{"compound": "conversion of adsorbed HCOOH to adsorbed COOH plus adsorbed hydrogen on Ru(101̄5) covered beforehand by 0.6 p-cymene per nm²", "system": "1.69 nm² cell, cymene: p-cymene", "method": "rev-vdW-DF2", "remark": "this method missed its lab check on clean surfaces' barriers; the search may have missed a lower arrangement of the layer; any barrier to entering the layer is left out", "transition-state energy referenced to the vapour-phase reactant [eV]": -0.97}
{"compound": "bond-breaking step Ir(CH₂CHCH₂)₃* → Ir(CH₂CHCH₂)₂(CH₂CHCH)* + H* on hydrogen-precovered iridium (211), 5.5 H nm⁻²", "system": "1.82 nm² cell", "method": "r2SCAN+rVV10//rev-vdW-DF2", "remark": "the same calculation in rev-vdW-DF2 missed its lab check on clean surfaces' barriers; the barrier may be too high, as the path starts above the reactants' lowest state; any barrier to entering the layer is left out", "transition-state energy referenced to the vapour-phase reactant [eV]": -3.74}
{"compound": "the reaction SiHCl3* → SiCl3* + H* on Si-terminated TaSi2(10-12) precovered with 17.7 Ta per nm²", "system": "1.53 nm² cell", "method": "rev-vdW-DF2", "remark": "this method missed its lab check on clean surfaces' barriers; the layer has a lower arrangement that the search missed; the surface itself rearranges; the path may rise further; only an estimate, as no saddle converged", "transition-state energy referenced to the vapour-phase reactant [eV]": -0.65}
{"compound": "the reaction SiH2I2* → SiHI2* + H* on Ni/Si-terminated NiSi(111) precovered with 7.8 Ni per nm²", "system": "1.16 nm² cell", "method": "optB88-vdW//rev-vdW-DF2", "remark": "the same calculation in rev-vdW-DF2 missed its lab check on clean surfaces' barriers; the path may rise further; only an estimate, as no saddle converged; further bonds break past the saddle; the top lies below the separated reactants or products", "transition-state energy referenced to the vapour-phase reactant [eV]": -3.68}
{"compound": "dissociation of adsorbed H₂O to adsorbed OH and H on Rh(111) with 1.9 preadsorbed acetylacetonate ligands per nm²", "system": "1.57 nm² cell, acac: acetylacetonate", "method": "RPBE//rev-vdW-DF2", "remark": "any barrier to entering the layer is left out", "transition-state energy referenced to the vapour-phase reactant [eV]": 0.90}
{"compound": "elementary step IrF₆* → IrF₅* + F* on the I-precovered (7.6 per nm²) Si-terminated IrSi(011) surface, axes b < a < c", "system": "1.57 nm² cell", "method": "r2SCAN+rVV10//rev-vdW-DF2", "remark": "the same calculation in rev-vdW-DF2 missed its lab check on clean surfaces' barriers; the layer rearranges into a higher form than its reference, and a lower one may exist; any barrier to entering the layer is left out", "transition-state energy referenced to the vapour-phase reactant [eV]": -2.64}
{"compound": "splitting of surface-bound Si₃H₈ into adsorbed SiH₃SiHSiH₃ and one hydrogen adatom on the silicon-terminated (110) face of Mo₃Si precovered with 14.8 fluorine atoms per square nanometer", "system": "1.35 nm² cell", "method": "optB88-vdW//rev-vdW-DF2", "remark": "the same calculation in rev-vdW-DF2 missed its lab check on clean surfaces' barriers; the surface itself rearranges; counts from the reactant's rearranged layer; may include a further rebuilding of the surface", "transition-state energy referenced to the vapour-phase reactant [eV]": 0.75}
{"compound": "reaction AlCpI2* → AlI2* + (Cp)* on Al/Rh-terminated RhAl(110)", "method": "optB88-vdW//rev-vdW-DF2", "remark": "the same calculation in rev-vdW-DF2 missed its lab check; the barrier may be far too high, as the path may not begin at the reactant's lowest pose; only an estimate, as no saddle converged", "transition-state energy referenced to the vapour-phase reactant [eV]": -2.64}